With r2SCAN, we obtain for In segregated at the Σ5 (310)[001] symmetric tilt grain boundary in bcc Mo (substituting for Mo 2.1 Å from the boundary plane, one solute atom per 0.78 nm²) (remark: this method missed its lab check) a segregation energy relative to a substitutional site in bulk Mo (negative = favorable segregation) of -0.30 eV.